Calculated properties

HSE predicts that the (11-20) facet of rhombohedral MoZnF<sub>6</sub> (space group R-3) (t<sub>film</sub> = 10.4 Å) has a valence band maximum below the vacuum level of 7.26 eV.
HSE gives the (11-20) facet of rhombohedral SnMnTl<sub>2</sub>Cl<sub>6</sub> (space group R-3) (t<sub>film</sub> = 11.1 Å) (remark: not the ground state) a valence band maximum below the vacuum level of 6.29 eV.
HSE gives the (0 1 0) facet of monoclinic BiMnCuSe<sub>3</sub> (space group P2<sub>1</sub>/m) (t<sub>film</sub> = 3.9 Å) (remark: not the ground state) a valence band maximum below the vacuum level of 5.65 eV.
DFT-LDA gives the (11-20) facet of trigonal IrLiRb<sub>2</sub>H<sub>6</sub> (space group P-3m1) (t<sub>film</sub> = 8.9 Å) a valence band maximum below the vacuum level of 4.21 eV.
HSE gives the (1 0 0) facet of tetragonal AlB<sub>2</sub>P<sub>2</sub>As (space group I-4m2) (t<sub>film</sub> = 6.9 Å) a valence band maximum below the vacuum level of 5.01 eV.
GGA-PBEsol gives the (001) surface of BaCrO4 (space group Cmcm) (11.9 Å film) a valence band maximum below the vacuum level of 6.91 eV.
vdW-DF3-opt2 predicts that an ultrathin sheet of monoclinic Hf<sub>3</sub>S<sub>4</sub>SeTe (space group Cm) (thickness 1 layer) (remark: doubtful) has a valence band maximum below the vacuum level of 5.24 eV.
HSE gives an ultrathin sheet of monoclinic WO<sub>2</sub>Cl<sub>2</sub> (space group Cc) (2 layers thick) a valence band maximum below the vacuum level of 8.97 eV.